Calculated properties

[r2SCAN+U] NpTlK₂Cl₆ (P2₁/c, no. 14): magnetic moment = 0.4 μB per atom
[r²SCAN] ScGdGeH (I4/mmm, no. 139): magnetic moment = 0.0 μB per atom
[r²SCAN] Ru₂La (P6₃/mmc, no. 194): magnetic moment = 0.0 μB per atom
[r²SCAN] Mn2Rh (Pnma): magnetic moment = 0.0 μB per atom
[r2SCAN+rVV10] UCaK₂S₄ (P2/m, no. 10): magnetic moment = 0.2 μB per atom
[r²SCAN] Fe₂Eu₂LiN₃ (C2/c, no. 15): magnetic moment = 1.8 μB per atom
[r²SCAN] Co₆Y₁₂Si (Im3̄, no. 204): magnetic moment = 0.0 μB per atom
[r2SCAN+U] CoPuF5 (C2/c): magnetic moment = 0.0 μB per atom
[r²SCAN] Na₂YbWO₈P (Ibca, no. 73): magnetic moment = 0.1 μB per atom
[r2SCAN+U] MnBi₂LiO₆ (R3, no. 146): magnetic moment = 0.0 μB per atom
[r2SCAN+U] K2TlNpBr6 (P21/c): magnetic moment = 0.4 μB per atom
[r²SCAN] AmGeF₇ (P2₁, no. 4): magnetic moment = 0.7 μB per atom
[r2SCAN+U+rVV10] MnAgH₂Cl₈ (C2/m, no. 12): magnetic moment = 0.0 μB per atom
[r2SCAN+rVV10] CeRbS₂ (R3̄m, no. 166): magnetic moment = 0.2 μB per atom
[r²SCAN] Ni₁₃La₃B₂ (P6/mmm, no. 191): magnetic moment = 0.0 μB per atom
[r2SCAN+rVV10] Ba2CaRh (Immm): magnetic moment = 0.1 μB per atom